DFT results

W on Ga's site with added H near the interface of amorphous SiO2 on β-Ga2O3(-201), depth 2.6 Å in β-Ga$_{2}$O$_{3}$ (from interface 1) by HSE06 (remark: one site in one model; its depth differs with its charge; this method missed its lab check) → Fermi-contact term A$_{iso}$ for W-183, atom of highest spin density, q = +1 -121.4 MHz